DFT results

PBEsol+DMFT gives orthorhombic MnCdSSe (Pmm2) a calculated band-gap energy of 1.54 eV.

r2SCAN predicts that cubic V4N (Pm-3m) ((110) in-plane biaxial strain of +1%) has a density ρ of 6.090 g/cc, an avg. NN distance rNN of 2.097 angstrom, a minimum first-shell coordination distance d_min of V of 1.940 angstrom, a first-shell V bond distance (max.) of 2.792 angstrom and a strain component in the direction normal to (110) of -2.535 %.

HSE06@PBE gives LiHTe (Pmc21) (+2.25% biaxial strain in the (100) plane, other dimensions held) a calculated smallest valence-to-conduction band gap at the same k-point of 2.833 eV.

PBEsol+SOC predicts that Co3AgAl4 (P3m1) (on the lattice of Co3CuAl4) has a N(E) within ~0.2 eV of EF of 0.830 states/eV per atom, a maximum atom-resolved spin moment of 1.316 μ_B and a maximum on-site orbital magnetic moment (absolute value) of 0.072 μ_B.

PBEsol gives trigonal Ge4Si7C (P3m1) ((0001) in-plane biaxial strain of -1.5%) an energy difference ΔE with respect to the unstrained lattice of 5.580 meV atom⁻¹ and a direction-averaged in-plane stress σip (positive for tension) of -3.034 GPa.

PBEsol+DMFT predicts that orthorhombic Ni5Zn (Cmmm) (ε_[100] = -1.5%, uniaxial) has a calculated band-gap energy of 0.00 eV.

HSE06+D3 gives hexagonal MoW2Se6 (P-6m2) (at p = 1 GPa) a calculated band-gap energy of 1.47 eV.

AFQMC predicts that hexagonal CO2 (P6_222) has an E_coh per atom of 4.955 eV per atom.

PBEsol gives tetragonal Cr2ThGe2 (I4/mmm) (at p = 5 GPa) a volume change of -3.697 %.

TM gives FePt5 (P4/mmm) (spins up-up-down) a N(E) within ~0.4 eV of EF of 1.210 states/eV per atom, a spin polarisation of the electronic states near the Fermi level of -1.57 %, a maximum atom-resolved spin moment of 3.043 μ_B and a total energy with respect to the ferromagnetically initialised state of 89.92 meV per Fe atom.

HSE06 predicts that cubic Ru7MnTa4Hf4 (P-43m) has a calculated band-gap energy of 0.00 eV.

LDA gives hexagonal HfN (P6_3/mmc) (starting from the NiAs-type structure) (remark: doubtful: it includes the strain energy of another functional's geometry) a ΔE (vs. P63/mmc phase) of 347.7 meV atom⁻¹.

HSE06 predicts that orthorhombic Sr2BaS3 (Immm) has a calculated band-gap energy of 3.30 eV.

HSE06 predicts that trigonal PdKCsSi2 (P3m1) (constrained to the CsRbPdSi2 lattice) has a calculated smallest valence-to-conduction band gap at the same k-point of 1.005 eV.

MACE-MPA-0 (machine-learned potential) gives rhombohedral BiSc2S (R-3m) a volume per atom of 21.9 Å^3/atom.

HISS+SOC gives cubic HgCs (Pm-3m) a volume per atom of 48.1 Å^3/atom.

HSE06 predicts that tetragonal SnMn2Se4 (I-42m) has a calculated band-gap energy of 1.86 eV.

r2SCAN predicts that In2SnSe (Pmn21) has a ΔHf of -0.28 eV per atom.

DD-PBE0 predicts that orthorhombic SNF3 (Pnma) (at p = 6 GPa) has a calculated smallest valence-to-conduction band gap at the same k-point of 8.974 eV.

MACE-MPA-0 (machine-learned potential) gives monoclinic Zn2SnPbTe4 (C2/m) (remark: doubtful: it relaxed to a cell whose proportions differ from the given one's by over 8%) a volume per atom of 29.8 Å^3/atom.

HSE06 gives rhombohedral Al7PAs2Sb4 (R3m) (at p = 2 GPa) an electron band mass of 0.19 m_0.

r2SCAN+D3(BJ)-ATM predicts that triclinic C4H5N3O2 (P1) (at p = 6 GPa) (remark: doubtful) has an electron band mass of 2.17 m_0.

SevenNet-0 (machine-learned potential) predicts that tetragonal NiTa4 (I4/m) (remark: doubtful: it relaxed to a cell whose proportions differ from the given one's by over 8%) has a Hill shear modulus of 30.25 GPa, an isotropic Young's modulus in the Voigt–Reuss–Hill (VRH) scheme of 86.43 GPa, an elastic stiffness constant C11 of 234.0 GPa, an elastic stiffness constant C12 of 179.7 GPa, an elastic stiffness constant C13 of 185.4 GPa and an elastic stiffness constant C33 of 246.3 GPa.

WC gives cubic BiBa3O (Pm-3m) ((111) in-plane biaxial strain of -1%) a volume per atom of 30.8 Å^3/atom.